* gaseous TiPhCl3⁻, doublet, anion of: trichloro(phenyl)titanium: ωB97X-D3(BJ) largest ∠Cl–Ti–Cl 116 °